| Compound | Case | Theory | Remark | O 1s chemical shift in binding energy, referenced to the average of all O sites in the defect-free film [eV] |
|---|---|---|---|---|
| amorphous form of InGaZnO<sub>4</sub> | O atom (neighbours Ga at 1.88 Å (which has 4 O), In at 2.06 Å (5 O), In at 2.10 Å (5 O); 2.52 Å from the defect) at an O vacancy holding one H (charge -1; as H on metal; the missing O was bonded to 1 In, 1 Ga and 1 Zn; nearest metals In at 1.9 Å, Ga at 2.1 Å, Zn at 2.1 Å, Ga at 2.8 Å and Ga at 3.2 Å) | HSE06 ΔSCF on r2SCAN geometries | not checked against measurements; a learned potential made the glass; it may ionize in a larger cell; metals trap two of the electrons, and in HSE06 such forms are almost never as stable as charge +1; without the cell's charged background, about 0.2 eV higher per unit of positive charge | 0.02 |